DFT results

unmodified nickel (111), ordered monolayer of the thiol C11H25NS (R-SH → RS* + ½ H2, R = 11-aminoundecyl), 4.81 molecules/nm², 1 per cell | r²SCAN+rVV10 on rev-vdW-DF2 geometries (remark: not checked against measurements; uncertain by about 0.2 μB) | change in the ferromagnetic slab's spin magnetic moment on monolayer formation -0.6 μB per molecule
monolayer of GaInSe3 adopting the α-In2Se3 structure, layer sequence Se–In–Se–Ga–Se from top to bottom, optimized from a polar initial structure, lower metal tetrahedrally and upper metal octahedrally coordinated | HSE06 on r²SCAN+rVV10 geometries (remark: not checked against measurements) | top of the valence band at 0.17 of the distance from Γ to M referred to the vacuum level above -6.772 eV | E_CBM at Γ w.r.t. the vacuum above the top surface -5.558 eV
SiO2 on Si(001), O atom (bonded to 2 Si at 1.61 to 1.62 Å with an angle of 138°; 3.8 Å from the defect's centre; 0.3 Å into the Si from the interface) at C on Si's site with added H (charge 0; spin moment 1 μB; 3.7 Å into the Si from the interface) in a stack | r²SCAN ΔSCF on HSE06 geometries (remark: atoms' shifts narrowly missed their lab check; one small model of the interface; the mean of any spin-split line; includes this model's interface dipole) | O 1s binding energy shift relative to the average inside the defect-free amorphous SiO2 -1.03 eV
aqueous cleavage of the Si-C bond of SiH-CH2 at a corner of the cage Si4(CH2)6, whose other corners bear H (a cluster model of SiC) by HF, extra explicit H2O: 3, etchant: 1 mol/L, pathway: direct, no adduct | r²SCAN-D4/SMD//B3LYP-D4 (remark: this method missed its lab check; the change with temperature is unreliable) | log10 of the Eyring rate constant per bond (s⁻¹) at 80 °C and 1 M etchant -15.5
amorphous SiO2 (4.1 OH/nm²), etch step (*O)2Si(OH)2 + HF(g) + H2O(g) → (*O)SiF(OH)2 + *OH + H2O(g) (HF breaking the Si-O back bond, with H2O as the proton's relay), Si site with initial Si–O bond lengths of 1.60, 1.63, 1.64 and 1.64 Å, cell area 1.45 nm² | rev-vdW-DF2//r²SCAN+rVV10 (remark: not checked against measurements; a better way to the gas may need less; one patch of a glass that a learned potential made; one site of one small amorphous model; the surface is metastable, as it has a lower form) | desorption energy of the volatile product 0.61 eV
a bilayer of GaSe-type Ga2SSe (Se-Ga-Ga-S from the bottom) on ZrS2 in AbC CbbC stacking, sites lettered from the bottom, anions in capitals, strained to a common lattice | DFT (LDA) (remark: not checked against measurements) | energy relative to AbC AccA stacking 62.91 meV per unit cell | d_int (distance between the layers' facing atomic planes) 3.507 Å | potential step (top vacuum minus bottom vacuum) 63.5 mV
Si0.5Ge0.5(100)-(2×1) with one H on each dimer atom, then H replaced by Cl at 1.6 per nm², recoil ejection of Cl from the surface, outermost Cl atom with 1 Cl-Si bond to the surface, 4.993 eV recoil along the outward surface normal, 1.22 nm² cell, 0 K, single trajectory | r²SCAN molecular dynamics | mag. moment on the Cl (atomic spheres, 10.19 fs) 0.00 Bohr magnetons | mag. moment on the Cl (atomic spheres, 22.5 fs) 0.00 Bohr magnetons | mag. moment on the Cl (atomic spheres, 35.7 fs) 0.00 Bohr magnetons | mag. moment on the Cl (atomic spheres, 53.3 fs) 0.30 Bohr magnetons | mag. moment on the Cl (atomic spheres, 77.5 fs) 0.43 Bohr magnetons
Si(100)-(2×1) with F-saturated dimers (1 F on each dimer Si), one impact of a neutral 25 eV F atom, incident along the surface normal, on a trajectory passing 1.31 Å from the Si atom 2.5 Å below the top and 0.63 Å from the Si atom 3.9 Å below the top, substrate at 0 K, depth measured down from the topmost host atom, negative above it | r²SCAN molecular dynamics (remark: one trajectory, not a mean) | projectile kinetic energy at 542.8 fs 0.02 eV